PbHgSe2 (space group P3m1) / PET-OMAD-S (machine-learned potential) / C44 9.08 GPa / Poisson's ratio (Hill) 0.368 / longitudinal acoustic velocity (polycrystalline average) 2.731 km/s / transverse sound velocity v_t of the polycrystalline aggregate 1.249 km/s / Θ_D (elastic) 136.5 K